[DD-PBE0 on HSE06 geometries] ordered Hf0.5Zr0.5O2 [Pc], V_O-W_Hf, polar orthorhombic phase, Hf and Zr in alternate (001) planes, charge -1, spin 1/2, on the O site with 1 Hf and 2 Zr at a mean 2.11 Å, about C1 symmetry, nucleus: W with 5 O at 2.02 to 2.28 Å and 1 Zr at 2.81 Å, part of the defect and with the most spin (remark: transition-metal guests' couplings missed their lab check; this charge is never the stable one; the ground state is unsure; much of the isotropic part may be the PAW potential's error; the PAW potential made test molecules' isotropic parts too large; the orbital term is left out, and may be large; the isotropic part lacks core polarization): ¹⁸³W isotropic hyperfine coupling constant = -142 MHz